{"formula": "BiFeTe", "sg": "P2₁/c, monoclinic", "xc": "MS0", "remark": "doubtful", "electron effective mass m* [mₑ]": 1.37}
{"formula": "Cd₃Mg₂S₂Se₃", "sg": "R3m, rhombohedral", "xc": "r2SCAN", "electron effective mass m* [mₑ]": 0.17}